Computed values

GeSb₂Te₄ in Pbam, isolated sheet, 2 layers | TASK | calculated band gap: 0.71 eV
(101̄0) Ta₂Zr surface in P6₃/mmc, 4.8 Å film | HISS | density of states within about 0.2 eV of the Fermi level: 0.899 states/eV per atom
CuLi₂AsS₄ in I4̄2m, Li-site Cd, 1 in 8 | PET-OMat-S (machine-learned potential) | substitution energy: 1.36 eV
MoWTaSi₆ in I4mm, neutral Ta antisite on the W site, 36-atom cell, from the pure elements | optB88-vdW (remark: doubtful: it includes the strain energy of another functional's geometry) | defect formation energy: -0.10 eV